First-principles data

crystal & space group & system & functional & remark & result \\
\hline
electron-induced heterolytic cleavage SiClBr$_{2}$I → SiClBrI⁺ + Br⁻ in the gas phase & - & - & r²SCAN-D4//ωB97X-D3(BJ) & not checked against measurements & thermochemical onset at 0 K 7.94 eV \\
wurtzite GaN with titanium substituted on 12.5% of cation sites and a compensating cation-vacancy concentration of 4.17% of cation sites & - & no applied stress, one SQS realization with cell contents Ga$_{40}$Ti$_{6}$N$_{48}$ & HSE06 on r²SCAN+rVV10 geometries & this method missed its lab check & theoretical VBM–CBM gap (counting any defect levels) 2.79 eV \\
Ru2Si & Pnma & r2SCAN structure, axes b < a < c & HSE06 + Boltzmann transport with a constant mean free path & the same calculation in r2SCAN missed its lab check; a component's sign depends on the scattering that is assumed & ordinary Hall coefficient R$_{0}$ at 295 K in a weak field parallel to a (negative for electron-like carriers) 0.845 ×10⁻¹⁰ m³/C; low-field Hall coefficient R$_{0}$ for H ∥ b at T = 295 K 1.17 ×10⁻¹⁰ m³/C; low-field ordinary R$_{H}$ (295 K, H ∥ c) 0.070 ×10⁻¹⁰ m³/C; orientation-averaged normal Hall coefficient at 295 K (low field, negative for n-type conduction) 0.694 ×10⁻¹⁰ m³/C \\
gaseous Sn(NEtMe)⁺ & - & singlet, cation of: (ethylmethylamido)tin & ωB97X-D3(BJ) & - & distance between the tin and nitrogen atoms 1.960 angstrom \\
LiIrAl$_{2}$ & Fm$\bar{3}$m & cell and coordinates from the r²SCAN meta-GGA & LAK + Boltzmann transport with a constant mean free path & the same calculation in r2SCAN missed its lab check & apparent Hall density at T = 295 K based on the magnitude of the average R$_{H}$ 14.4 ×10²² cm⁻³; μ$_{H}$/λ at 295 K (mean free path λ in nm) 0.511 cm²/(V s) \\
H-terminated Si(111) (one H per surface Si atom) & - & etch step (*Si)GeH2(OH) + H2O(g) → *SiH + GeH2(OH)2(g) (H2O breaking the last Ge-Si back bond), lateral cell size: 1.15 nm² & transition-state theory on HSE06-D3(BJ)//r²SCAN+rVV10 with a ωB97M-V cluster correction & r2SCAN+rVV10 missed its lab check on barriers; the reference surface relaxed to a lower form & log10 of the rate of passage through the TS in s⁻¹ per free site from the gas-phase reactant at 1 Torr and 25 °C -23.9; log10 of the rate of passage through the TS in s⁻¹ per free site from the gas-phase reactant at 1 Torr and 250 °C -12.7; log10 of the rate of passage through the TS in s⁻¹ per free site from the gas-phase reactant at 1 Torr and 600 °C -6.6; log₁₀[k(25 °C)/s⁻¹] for reaction from the adsorbed complex -19.3; log₁₀[k(250 °C)/s⁻¹] for reaction from the adsorbed complex -6.2; log₁₀[k(600 °C)/s⁻¹] for reaction from the adsorbed complex 0.8 \\
clean Si(100)-p(2×2) with buckled dimers vs. amorphous HfO$_{2}$ with 6.7 OH/nm² & - & initial uptake of methylsilane with no inhibitor, partial pressure of the precursor: 10 Pa & transition-state theory on optB88-vdW//r²SCAN+rVV10 (no better than guessing on published processes) & r2SCAN+rVV10 missed its lab check on sticking probabilities; first steps on ideal surfaces, not a film's selectivity; one patch of a glass that a learned potential made; the limits are for a further step that takes 1 s or no time; this approach missed its lab check on selectivity; uptake on bare Si may be too low & lower limit of the log10 uptake rate ratio (bare Si/HfO$_{2}$) at 600 °C 1.5; upper limit on the base-10 logarithm of the ratio of precursor uptake rates on bare silicon versus HfO$_{2}$ at 600 °C 2.6 \\
reaction MoO2Cl2* + H* → MoO2Cl* + HCl* on Mo/Si-terminated tetragonal MoSi2(110) & - & - & rev-vdW-DF2 & this method puts whole depositions too far uphill & ΔE$_{r}$ (each adsorbed species calculated separately) 1.24 eV \\
bond-breaking step that turns adsorbed CHNH$_{2}$ into adsorbed CHNH plus hydrogen adatom on Al/Ni-terminated NiAl(110) & - & - & harmonic transition-state theory on optB88-vdW//rev-vdW-DF2 & the same calculation in rev-vdW-DF2 missed its lab check on barriers & 200 °C forward rate constant, log10(k/s⁻¹) 4.3; 300 °C forward rate constant, log10(k/s⁻¹) 5.9; 400 °C forward rate constant, log10(k/s⁻¹) 7.0; log10 of the reverse rate constant in s⁻¹ at 300 °C, per site at unit coverages 2.8 \\
a single Al adatom at a B step (with a triangular microfacet) of Al(111) & - & - & transition-state theory on PBEsol with r²SCAN+rVV10's prefactor & the same calculation in r2SCAN+rVV10 missed its lab check on barriers & adatom jump rate per path on the terrace at 25 °C 1.6e+11 s⁻¹ \\
amorphous SiO2 with 4.1 OH per nm² & - & RuO4 adsorbed on a full inhibitor layer of octylphosphonic acid (bound by OctPO3H2 + OH* → PC8H18O3* + H2O; 4.1 per nm²), 1.45 nm² cell, gas at 10 Pa & transition-state theory on HSE06-D3(BJ)//r²SCAN+rVV10 & not checked against measurements; one patch of a glass that a learned potential made; the slab has a lower form; with estimated vibrations & log10 of the equilibrium fractional coverage by the intact molecule at 250 °C, ignoring reactions -6.2 \\
ZnO (space group P63mc) doped with 1.2×10²¹ cm⁻³ Zr (2.78% of the Zn sublattice) & - & periodic charge-neutral doping, pristine r2SCAN lattice constants, SOC not included & r²SCAN & the same calculation in HSE06 missed its lab check & theoretical band gap change of the undoped host at the same electron concentration in a jellium background -0.050 eV; increase in the optical gap ΔE$_{g}$,opt (undoped host, equal electron density in jellium) 1.854 eV; m*$_{opt}$ (undoped host + jellium, same electron concentration) 0.565 mₑ; unscreened plasma energy E$_{p}$ of the undoped host with an equal conduction-electron density on a uniform positive background 2.40 eV \\
clean cubic TaN(100) in a distorted geometry & - & N atom (bonded to N and O, and to Ta of the surface) of intact adsorbed N2O, adsorption density 0.65 nm⁻² & PBEsol ΔSCF on r²SCAN+rVV10 geometries & its lab check passed, but had no case like this; the thin slab distorts; the surface is metastable, as it has a lower form; the slab is probably too thin, so it may be 0.4 eV off; at best metastable, as a reacted form is lower & N 1s binding energy (referenced to the Fermi level, calibrated to one measured line) 399.64 eV; ΔE$_{B}$(N 1s) relative to the substrate line 1.00 eV \\
bare ruthenium(0001) & - & reaction Ru(chd)(CO)3 → C9H7O3Ru* + H* (by C-H scission; Ru(chd)(CO)3 = tricarbonyl(1,3-cyclohexadiene)ruthenium) at a full inhibitor layer of acetic acid (bound by AcOH → C2H3O2* + ½ H2; 7.6 per nm²), less one molecule per cell,, lateral cell area 1.57 nm², under 10 Pa of gas & transition-state theory on optB88-vdW//r²SCAN+rVV10 & not checked against measurements; with estimated vibrations & Arrhenius activation energy for reaction from the adsorbed state (250 °C) 1.73 eV; log10 of the surface reaction rate constant relative to the adsorbed state, k in s⁻¹, T = 250 °C -6.4; log10 of the probability of reaction per gas-surface collision at 250 °C -19.5 \\
isolated Ag⁰–Tl⁰ atom pair & - & collision: head-on, energy: CM frame, electronic state: lowest found & scalar-relativistic LDA & not checked against measurements & r$_{min}$ at 300 eV 1.012 angstrom; r$_{min}$ at 1000 eV 0.758 angstrom; r$_{min}$ at 3000 eV 0.557 angstrom \\
substrate-free ZrO$_{2}$ film 6 cation layers thick, cut parallel to the (110) plane of the tetragonal P42/nmc crystal & - & hkl in the 3.6 × 3.6 × 5.2 Å cell setting, NH-for-O substitution at 1 per 26 Å² on each face & LDA on r²SCAN+rVV10 geometries & not checked against measurements & E$_{rel}$ of the parent crystal (reference: bulk monoclinic P21/c) 54.7 meV per cation \\
Lu-substituted wurtzite Al$_{0.67}$Sc$_{0.33}$N (16.7% cation-site substitution) & - & zero pressure, single Al$_{24}$Sc$_{16}$Lu$_{8}$N$_{48}$ SQS realization, lowest switching path found with all atoms free to move independently, 48 f.u. & r²SCAN+rVV10 & - & volume per cation site (TS) 24.41 Å³; lattice parameter ratio c/a of the transition-state structure 1.371; theoretical VBM–CBM gap (at the transition state) 2.01 eV \\
layered hexagonal GaN alloyed with B (16.7% of the cation sublattice), flat layers imposed & - & no applied stress, one SQS realization with cell contents Ga$_{40}$B$_{8}$N$_{48}$ & r²SCAN & not checked against measurements & total energy relative to the wurtzite structure 384.2 meV per formula unit \\
free-standing ($\bar{1}$11) slab of monoclinic (P21/c) Hf$_{0.5}$Zr$_{0.5}$O$_{2}$ with 3 cation layers & - & alternating Hf and Zr planes, 4 O per surface per 44 Å² cell replaced by 2 F each & one-shot HSE06 on r²SCAN+rVV10 orbitals and geometries & not checked against measurements; the k-mesh can miss a band edge & E$_{vac}$ − E$_{VBM}$ averaged over both surfaces 10.74 eV; mean of the top- and bottom-surface EAs 4.59 eV; theoretical VBM–CBM gap (counting any surface states) 6.15 eV \\
gaseous Ru(Me-amd) & - & name: (N,N'-dimethylacetamidinato)ruthenium & ωB97M-V//ωB97X-D3(BJ) & a ground state's spin is unsure & multiplicity of the most stable spin state 4 \\
gallium(III) phosphide & F$\bar{4}$3m & helium interstitial at an intrinsic-type stacking fault with (111) fault plane, charge state 0 & HSE06 on r²SCAN geometries (VASP) & not checked against measurements & segregation energy at the lowest-energy site in the fault (negative = bound) -0.219 eV \\
gas-phase oxidative addition Rh(C2H4)Cp + CH3OH → RhH(C2H4)(CH3O)Cp & - & - & ωB97X-D3(BJ) & - & Rh partial charge in the first reactant (Hirshfeld scheme) 0.31 e; O–H interatomic distance for the bond undergoing reaction in the second reactant 0.96 angstrom; Mayer bond order of the reacting O-H bond in the second reactant 0.98; q(O) (Hirshfeld, second reactant) -0.26 e \\
isolated Ti adatom on O-terminated TiN(111) (a full O monolayer in place of the next N layer) & - & - & transition-state theory on r²SCAN+rVV10 & this method missed its lab check on barriers; an idealized termination & single-path hopping rate in the most favourable direction at 25 °C 4.5e-07 s⁻¹; single-path hopping rate in the most favourable direction at 100 °C 0.0035 s⁻¹; single-path hopping rate in the most favourable direction at 250 °C 95 s⁻¹; single-path hopping rate in the most favourable direction at 400 °C 28000 s⁻¹ \\
GaSb & F-43m & slip by 1/6[11-2] on (111), in the glide set, with 10×10²⁰ free electrons per cm³ & r²SCAN & - & magnitude of the slip vector 2.504 angstrom \\